Compound  Space group  System  Theory  Remark  Result
VRh(110) surface  P4/mmm  film thickness 21.0 Å  BEEF-vdW  -  density of electronic states g(E) within roughly 0.2 eV on either side of the Fermi level 1.143 states/eV per atom
Ti₄IrCu  P4/mmm  -  DFT (LDA)  -  density of electronic states g(E) within roughly 0.2 eV on either side of the Fermi level 0.555 states/eV per atom
BaZn₂Al₅(100) surface  Immm  film thickness 4.2 Å  DFT-HSE06  doubtful  density of electronic states g(E) within roughly 0.2 eV on either side of the Fermi level 0.482 states/eV per atom
ScTa₄Fe₅(101) surface  P4/mmm  film thickness 8.9 Å  DFT-r2SCAN  -  density of electronic states g(E) within roughly 0.2 eV on either side of the Fermi level 0.719 states/eV per atom; spin polarization P close to the Fermi level 25.48 %; largest local magnetic moment (spin contribution) 2.972 μB
LaYAg2  Fm-3m  (110) surface, 7.8 Å film  DFT-PBEsol  doubtful  density of electronic states g(E) within roughly 0.2 eV on either side of the Fermi level 1.179 states/eV per atom
Pd₃Au  I4/mmm  -  DFT-HSE06  -  density of electronic states g(E) within roughly 0.2 eV on either side of the Fermi level 1.037 states/eV per atom; mean Fermi velocity ⟨vF⟩ 3.227 10⁵ m/s
Ti₂ZnN(001) surface  Cmcm  film thickness 4.1 Å  DFT (LDA)  -  density of electronic states g(E) within roughly 0.2 eV on either side of the Fermi level 0.725 states/eV per atom
LaPdAuSn₂(010) surface  P2₁/m  film thickness 9.2 Å  r²SCAN+D3(BJ)-ATM  -  density of electronic states g(E) within roughly 0.2 eV on either side of the Fermi level 0.533 states/eV per atom